Computed values

We ran PBEsol on rescaled r2SCAN geometries on nitrogen trapped by the silicon vacancy in iridium monosilicide (IrSi) (space group Pnma) (N next to 4 Ir, host Ir displaced off the lattice sites, including the vacancy's formation, N taken from N2 gas, removed Si referred to the pure element) (remark: not checked against measurements) and found that its E_sol (no ZPE) is 4.14 eV and its solution energy including r2SCAN zero-point energy is 4.17 eV.
When Pca2_1 ZrO2:(La,Ge) with 6.25% La and 3.12% Ge on the cation sublattice and 1.56% charge-compensating V_O on the O sublattice (0 GPa, Zr29La2GeO63 quasirandom supercell, single configuration) is calculated with r2SCAN+rVV10 (remark: not checked against measurements), the average high-frequency dielectric constant ε_∞ is 4.97.
When 3C-SiC (F-43m) containing 1.8×10²¹ cm⁻³ of substitutional Ge_Si (3.7% of the Si sublattice) (without spin-orbit coupling, periodic arrangement of neutral dopant atoms, undoped bulk r2SCAN cell dimensions) is calculated with LAK on r2SCAN geometries (remark: not checked against measurements), the impurity scattering potential for electrons (rms matrix element times cell volume) at q = 0.96 Å⁻¹ and 0.89 eV from the conduction band edge is 4 eV Å³.
We ran one-shot HSE06 on r2SCAN+rVV10 orbitals and geometries on a free-standing (110) film of 6 cation layers cut from tetragonal (P42/nmc) Hf0.5Zr0.5O2 (indexed on a 3.6 × 3.6 × 5.2 Å cell, Hf and Zr in alternate planes, with 1 × (O added as a peroxide) on each face per 26 Å² cell) (remark: not checked against measurements) and found that its bulk energy of the parent phase with respect to monoclinic P21/c bulk is 125.9 meV per cation.
We ran r2SCAN on r2SCAN+rVV10 geometries on one Ne atom in sp²-hybridized amorphous BN (remark: not checked against measurements; the glass is a bond-switching model; in some cells counted from a lower form of the glass) and found that its E(host + gas) − E(host) − E(free gas) at the most stable site (median of 5 cells) is -0.07 eV.
When the gas-phase reaction SnMe3(SH) → SnMe3 + SH is calculated with PBE0-D3(BJ) (remark: not checked against measurements), the bond dissociation enthalpy at 298 K is 321.8 kJ/mol and the reaction entropy at 298 K and 1 bar is 139 J/(mol K).
We ran ωB97X-D3(BJ) on gaseous Zn(NH2)⁻ (singlet, anion of: amidozinc) and found that its charge on the Zn atom from Hirshfeld population analysis (HPA) is -0.48 e and its Hirshfeld charge of the amido ligand is -0.52 e.
When V_O with 2 added H near the a-HfO2/a-InGa3Zn2O8 interface (in the amorphous HfO2, 0.2 Å away from interface 1) is calculated with HSE06 hybrid DFT (remark: one site in one model; one charge is only metastable; the passivant doesn't stay bonded at the defect; this method missed its lab check), the trap energy E_T − E_V for the +4/+2 transition, with respect to the a-InGa3Zn2O8 valence band is 3.43 eV.
When the aqueous-phase reaction of two molecules of HF with the low-k SiCOH model cluster Si(OSiH3)2(CH3)–OSiH3 that breaks the Si–O bond (3 additional explicit water molecules, 1 M preassociated etchant, direct pathway without adduct formation) is calculated with ωB97M-V/C-PCM//B3LYP-D4 (remark: this method missed its lab check), the Gibbs free energy barrier at 25 °C (largest rise from the reactants or any preceding minimum) is 89.7 kJ/mol and the log10 of the per-bond transition state theory rate in s⁻¹ at 25 °C with 1 M preformed etchant complex is -2.9.
We ran TASK on a Si vacancy (V_Si) near the interface of a coherent Si0.75Ge0.25 film on Si(001) (depth 7.5 Å in Si (interface 1), site coordinated by 4 Si) (remark: one site in one model; one charge is only metastable; the same calculation in HSE06 missed its lab check) and found that its E_t − E_v (+2/+1), Si0.75Ge0.25 is -0.30 eV and its E_t − E_v (+1/0), Si0.75Ge0.25 is -0.27 eV.
When vanadium (V, which isn't a vacancy) on Si's site in Si2ON2 (space group Cmc21) is calculated with G0W0@r2SCAN + r2SCAN relaxation energies (remark: less sure for a partly filled d or f shell; the host's gap may be too narrow; not converged with the cell's size; not checked against measurements), the (+/0) donor level above the valence band is 2.40 eV.
When an In atom (bonded to 5 O; 3.48 Å from the defect) at an O vacancy holding one H (charge +1; as H on metal; the missing O was bonded to 4 In; nearest metals In at 2.0 Å, In at 2.3 Å, In at 2.6 Å, In at 2.6 Å and In at 3.5 Å) in amorphous indium gallium zinc oxide with an atomic ratio of In:Ga:Zn = 4:1:1 is calculated with HSE06 on r2SCAN geometries (remark: such values missed their lab check, which had only other elements; a learned potential made the glass), the C_Q(¹¹⁵In) is 351 MHz.
When the reaction SiH2(NEt2)2 → SiH(NEt2)2* + H* (SiH2(NEt2)2 = bis(diethylamino)silane) at a full inhibitor layer of aniline (bound by aniline → C6H6N* + ½ H2; 2.0 per nm²), less one molecule per cell, on clean W(110) (1.48 nm² slab cell, gas phase at 10 Pa) is calculated with transition-state theory on rev-vdW-DF2//r2SCAN+rVV10 (remark: not checked against measurements; with estimated vibrations), the Arrhenius activation energy E_a with the adsorbed state as initial state, T = 250 °C is 0.17 eV, the log10 of the rate constant from the adsorbed state in s⁻¹ at 250 °C is 11.4, the log10 k_r (reverse reaction, k_r in s⁻¹) at 250 °C is 11.7 and the log10 of the reaction probability per surface collision at 250 °C is 0.0.
We ran HSE06-D3(BJ)//r2SCAN+rVV10 on the reaction Hf(dmae)* + F* + Hdmae(g) → Hf(dmae)2* + HF(g) (dmae = 2-dimethylaminoethoxide) at a top Hf atom (originally bonded to already come out onto the surface, 6.3 Å from its site, and has 6 F) on fluorinated m-HfO2(-111) with 18.3 F/nm² (reconstructed surface, 1.31 nm² cell) (remark: not checked against measurements; includes a rearrangement of the surface; the last uptake includes an O atom's return to its site; the surface has many rebuilt forms, and lower ones may exist; the surface is metastable, as it has a lower form) and found that its reaction energy of ligand uptake is -0.95 eV.
When an In atom (bonded to 6 O; 2.61 Å from the defect) at interstitial H (charge -1; as a hydroxyl; nearest metals Ga at 2.6 Å, In at 2.6 Å, In at 2.6 Å, In at 2.7 Å and In at 3.2 Å) in indium gallium oxide (amorphous, 1 In per 1 Ga) is calculated with r2SCAN meta-GGA (remark: not checked against measurements; a learned potential made the glass; it may ionize in a larger cell; metals trap two of the electrons, and in HSE06 such forms are almost never as stable as charge +1; without the cell's charged background, about 0.2 eV higher per unit of positive charge; with the core hole its sign may differ), the In 1s BE shift (initial state only) vs. mean In BE of the defect-free film is 0.07 eV and the In 1s binding energy shift without final-state effects, relative to the same atom in the absence of the defect is -0.10 eV.
We ran r2SCAN+rVV10 on the 7-cation-layer α-Al2O3(01-12) slab (corundum, R-3c) in vacuum (pristine surface, indexed using lattice parameters 4.8, 4.8 and 13.0 Å) (remark: the same calculation in HSE06 missed its lab check; the k-mesh can miss a band edge) and found that its bulk-referenced ionization potential on the side with the higher vacuum level is 9.19 eV and its depth of the bulk valence band maximum below the lower of the two surface vacuum levels is 7.31 eV.
We ran rev-vdW-DF2 on gaseous Ga2(C7H13N2)2(Me)4 (C7H13N2 has SMILES CC(C)[N-]C1=NCCC1) (from the crystal with space group P21/c, 2 formula units per primitive cell, hypothetical packing copied from the Al analogue) and found that its magnitude of the molecular dipole is 0.00 D, its mean bond length ⟨d(Ga–N)⟩ is 2.018 angstrom and its mean bond length ⟨d(Ga–C)⟩ is 1.989 angstrom.
When the reaction Si-H* + MoCl5 → Si-MoCl4* + HCl on Si(100)-(2×1) with H-Si-Si-H surface dimers (one H per dimer atom) (1.18 nm² slab cell, gas phase at 10 Pa) is calculated with transition-state theory on rev-vdW-DF2//r2SCAN+rVV10 (remark: this method missed its lab check on sticking probabilities; with estimated vibrations), the Arrhenius activation energy E_a with the adsorbed state as initial state, T = 250 °C is 0.69 eV, the log10 of the rate constant from the adsorbed state in s⁻¹ at 250 °C is 5.7, the log10 k_r (reverse reaction, k_r in s⁻¹) at 250 °C is 8.5 and the log10 of the reaction probability per surface collision at 250 °C is -4.9.
We ran r2SCAN ΔSCF on r2SCAN+rVV10 geometries on an F atom (in a molecule with no bond to the surface; bonded to Cl; 2.0 Å above the adsorbate-free surface's top heavy atom) of intact adsorbed ClF3 on bare a-InGaZnO4 surface (adsorbate coverage of 0.86 per nm²) (remark: not checked against measurements; one small patch, and a learned potential made the glass; partly dissociated, with a bond stretched by over 18%; at best metastable, as a reacted form is lower; less sure, as electrons probably drifted into a level that the hole pulls down; a charge-transfer final state, so the main line may lie higher) and found that its F 1s CLS (ref. F bonded to Cl in ClF3 gas, heavy-neighbour distance 1.61 Å) is -4.08 eV and its final-state (screening) part of the F 1s shift (relative to F bonded to Cl in gaseous ClF3, 1.61 Å from its heavy neighbour) is -2.62 eV.
We ran optB88-vdW//rev-vdW-DF2 on the reaction Ta(NH3)Cl3* → TaCl3* + NH3* on N-terminated ε-TaN(10-11) (remark: this method puts whole depositions too far uphill) and found that its energy change of the surface reaction, each species adsorbed on its own is -0.51 eV.
When monoclinic Hf0.5Zr0.5O2, space group P21/c, with Ga on 3.12% and Ta on 3.12% of cation sites (0 GPa, Hf15Zr15GaTaO64 quasirandom supercell, single configuration) is calculated with r2SCAN+rVV10 (remark: not checked against measurements), the average high-frequency dielectric constant ε_∞ is 4.75.
When vacancy-mediated migration of Ru in tungsten carbide (WC) (space group P-6m2) (C-site substitutional–vacancy pair, vacancy also on the C site) is calculated with HSE06 on r2SCAN geometries (remark: not checked against measurements; an upper bound; a hybrid on so coarse a k-mesh is unreliable in a metal; activation energies built on it missed their lab check), the E_m in the (001) plane is 4.04 eV.
We ran r2SCAN on HSE06 geometries on the N interstitial (N_i) in 4H-silicon carbide (4H polytype, charge +2, spin 1/2, about Cs symmetry, nucleus: Si with 3 C at 1.83 to 1.86 Å and 1 N at 1.84 Å, 1.84 Å from the atom with the most spin, mean of 2 alike) (remark: the isotropic part lacks core polarization) and found that its Si-29 contact hyperfine constant is 10.7 MHz and its anisotropic ²⁹Si hyperfine constant b (A∥ = a + 2b) is -0.39 MHz.
We ran r2SCAN-D4//PBE0-D3(BJ) on the gas-phase reaction Ti(NEtMe)4 → TiH(NEtMe)3 + MeN=CHMe (remark: not checked against measurements) and found that its one-step enthalpy of the transition state relative to the reactants at 298 K is 178.7 kJ/mol.
When TaRu (space group P4/mmm) (r2SCAN structure) is calculated with r2SCAN + Boltzmann transport with a constant mean free path (remark: this method missed its lab check; the lattice has imaginary phonons at 295 K in one or more functionals; the mean Hall coefficient's sign depends on the scattering that is assumed), the ordinary low-field Hall coefficient R_H for B ∥ a at 295 K (negative for electrons) is -0.355 ×10⁻¹⁰ m³/C, the low-field ordinary Hall coeff. (295 K, B ∥ c, n-type negative) is -0.916 ×10⁻¹⁰ m³/C and the orientationally averaged weak-field ordinary Hall coefficient at 295 K is -0.542 ×10⁻¹⁰ m³/C.
When a single B-for-Si substitution 1.9 Å under the mixed Co–Si termination of CoSi2(110) is calculated with rev-vdW-DF2, the vertical position of B above the clean surface's outermost atoms is -2.50 angstrom, the shift of B from its lattice site is 0.73 angstrom, the B–Co nearest-neighbour distance is 1.96 angstrom, the B–Si nearest-neighbour distance is 2.37 angstrom, the B Bader charge is -0.17 e and the maximum relaxation distance of any host atom is 1.06 angstrom.
We ran PBE0-D3(BJ) on gaseous [Zn(CF3)2]2 and found that its minimum Zn-C distance from the central atom to a ligand is 1.972 angstrom, its longest zinc-carbon distance from centre to ligand is 1.989 angstrom, its intrinsic atomic orbital charge on the central Zn is 1.19 e, its QTAIM charge on the central Zn is 0.99 e and its M···M distance (M = central atom) is 4.079 angstrom.
When one He atom in a-AlN (most stable site in a single supercell, center 2.28 Å from the nearest unperturbed host atom, shortest guest–host distance d(He–Al) = 2.32 Å) is calculated with r2SCAN on r2SCAN+rVV10 geometries (remark: not checked against measurements; a learned potential made the glass), the dissolution energy (referenced to the free gas, negative if favorable) is 0.65 eV.
When a surface Ir atom (bonded to 9 Ir, and to C of the adsorbate; 0.2 Å above the adsorbate-free surface's top heavy atom) beside reacted HCHO (split into CHO (on Ir) and H (on Ir)) on bare Ir(111) (coverage 0.98 per nm²) is calculated with PBEsol ΔSCF on r2SCAN+rVV10 geometries (remark: other products may be lower), the Ir 4f7/2 core-level binding energy relative to E_F (calibrated against one experimental peak) is 60.66 eV and the ΔE_B(Ir 4f7/2) relative to the substrate line is -0.15 eV.
We ran ωB97X-D3(BJ) on gaseous GeMe2I⁻ (singlet, anion of: iododimethylgermanium) and found that its zero point energy (ZPE) is 1.970 eV.
When the CH3C(O)OOH + SiH(GeH3)3 reaction yielding CH3COOH + Si(OH)(GeH3)3 in water (undissociated species, c = 1 mol/L, pure H2O as implicit solvent only) is calculated with ωB97M-V/C-PCM//B3LYP-D4 (remark: checked against only a few measurements), the Gibbs free energy change for the reaction at 25 °C is -395.9 kJ/mol.
We ran HSE06 hybrid DFT on Mn substituting for Hf in free-standing monolayer 1T-HfS2 (remark: such sites, shapes and spins missed their lab check) and found that its overall spin moment when the charge is +2 is 3 μ_B, its separation between the Mn atom and its closest neighbour, S, for q = +2 is 2.35 angstrom, its Bader charge on Mn (q = +2) is 1.34 e, its overall spin moment when the charge is +1 is 4 μ_B, its separation between the Mn atom and its closest neighbour, S, for q = +1 is 2.38 angstrom and its Bader charge on Mn (q = +1) is 1.32 e.